Computed values

We ran MS-PBEl on Ti<sub>2</sub>Nb<sub>2</sub>WRu<sub>3</sub> (space group P4/mmm) (remark: doubtful: it includes the strain energy of another functional's geometry) and found that its energy relative to the P4mm order with 17% unlike pairs is 76.06 meV/atom.